Calculated properties

crystal, symmetry, method, mean distance from Ba to its 12 nearest neighbours [Å]
BaSrTiNbO6, Pmmm, DFT-r2SCAN, 2.852